{"compound": "the reactant complex of the gas-phase oxidative addition Rh(EtCp)(CO) + SiH2Cl2 → Rh(SiH2Cl)(EtCp)Cl(CO)", "system": "singlet", "method": "PBE0-D3(BJ)//ωB97X-D3(BJ)", "remark": "not checked against measurements", "ΔH_298 with respect to the isolated reactants [kJ mol⁻¹]": -73.8}
{"compound": "monoclinic zirconium oxide", "system": "tantalum on the zirconium site complexed with aluminum on the zirconium site, charge -1, spin 1/2, about C1 symmetry, nucleus: O with 1 Ta at 2.02 Å and 2 Zr at 2.08 to 2.11 Å, 2.02 Å from the atom with the most spin", "method": "PBEsol on HSE06 geometries", "Fermi contact hyperfine coupling a_iso of ¹⁷O [MHz]": 3.85, "¹⁷O dipolar hyperfine coupling T (A∥ = a_iso + 2T) [MHz]": -3.33, "nuclear quadrupole coupling constant of ¹⁷O [MHz]": 2.23, "N↑ − N↓ in the atom's Voronoi cell [electrons]": 0.044}
{"compound": "substitutional C on the Si site near the SiO₂/4H-SiC(1-100) interface", "system": "depth 1.3 Å on the 4H-SiC side of interface 2, 3C+1O coordination", "method": "DFT-HSE06", "remark": "one site in one model; one charge is only metastable; this method missed its lab check; includes rebonding", "mass-weighted displacement ΔQ between charge states 0 and -2 [amu^½ Å]": 5.5}
{"compound": "wurtzite AlN", "space_group": "P63mc", "system": "Sc on Al's site next to Zr on Al's site, charge +1", "method": "DFT-r2SCAN", "q_Bader(Al) for one atom 6.1 Å from the defect center [e]": 2.40}